| formula | symmetry | system | method | remark | result |
|---|---|---|---|---|---|
| YAG (YAG) | Ia-3d | Ru_Al center, on the 16a site with 6 O neighbours at a mean 1.92 Å | DD-RSH-CAM | - | distance between Ru and its nearest neighbor O in the 0 charge state 2.03 Å; Ru off-site displacement, q = 0 0.00 Å; distance between Ru and its nearest neighbor O in the -1 charge state 2.12 Å; Ru off-site displacement, q = -1 0.00 Å |
| HfSiO4 | I41/amd | interstitial Ru | r2SCAN | - | distance between Ru and its nearest neighbor O in the +4 charge state 1.97 Å; distance between Ru and its nearest neighbor O in the +3 charge state 2.01 Å; distance between Ru and its nearest neighbor O in the +2 charge state 2.05 Å; distance between Ru and its nearest neighbor O in the +1 charge state 2.06 Å; distance between Ru and its nearest neighbor O in the 0 charge state 2.03 Å; distance between Ru and its nearest neighbor O in the -2 charge state 2.07 Å |
| rhombohedral yttrium oxyfluoride | R-3m | Ruᵢ center | r2SCAN | - | distance between Ru and its nearest neighbor O in the -2 charge state 2.16 Å |
| B-niobium pentoxide | C2/c | Ru_Nb center | r2SCAN | - | distance between Ru and its nearest neighbor O in the -2 charge state 1.94 Å; Ru off-site displacement, q = -2 0.22 Å; distance between Ru and its nearest neighbor O in the -3 charge state 1.95 Å; Ru off-site displacement, q = -3 0.25 Å |
| Pb2ZrTiO6 | R3m | Ru on Pb's site, on the 3a site with 9 O neighbours at a mean 2.77 Å | r2SCAN | this charge state isn't settled | distance between Ru and its nearest neighbor O in the +5 charge state 1.64 Å; Ru off-site displacement, q = +5 1.02 Å; distance between Ru and its nearest neighbor O in the +4 charge state 1.63 Å; Ru off-site displacement, q = +4 0.96 Å; distance between Ru and its nearest neighbor O in the +2 charge state 1.91 Å; Ru off-site displacement, q = +2 0.86 Å |
| hexagonal lanthanum oxide | P-3m1 | Ruᵢ center | DD-RSH-CAM | - | distance between Ru and its nearest neighbor O in the +5 charge state 1.94 Å; distance between Ru and its nearest neighbor O in the +4 charge state 1.94 Å; distance between Ru and its nearest neighbor O in the +3 charge state 2.11 Å; distance between Ru and its nearest neighbor O in the +2 charge state 2.18 Å; distance between Ru and its nearest neighbor O in the +1 charge state 2.20 Å; distance between Ru and its nearest neighbor O in the 0 charge state 2.10 Å |
| cubic strontium titanate | - | Ru_Sr center | HSE06 | - | distance between Ru and its nearest neighbor O in the 0 charge state 1.98 Å; Ru off-site displacement, q = 0 1.11 Å; distance between Ru and its nearest neighbor O in the -1 charge state 2.03 Å; Ru off-site displacement, q = -1 1.56 Å; distance between Ru and its nearest neighbor O in the -2 charge state 2.09 Å; Ru off-site displacement, q = -2 1.64 Å |
| cubic Y2O3 | Ia-3 | interstitial Ru | r2SCAN | - | distance between Ru and its nearest neighbor O in the -2 charge state 2.02 Å |